| Crystal | Space group | Case | Method | Result | experiment |
|---|---|---|---|---|---|
| MgPb₃I₈ | P2/m | Hᵢ (q = 0), simulation box of 24 atoms | PBE+rVV10L | net spin magnetisation per cell 1 Bohr magnetons; largest local magnetic moment (spin contribution) 0.238 Bohr magnetons | - |
| alpha-quartz GeO2 | P3121 | In substituting for Ge, 1 in 9 | GGA-PBEsol | calculated maximum gap around the Fermi energy 2.900 eV; calculated highest occupied to lowest unoccupied eigenvalue gap 0.017 eV | undoped GeO2 (hexagonal, quartz type, P3121): band gap 6.6 eV |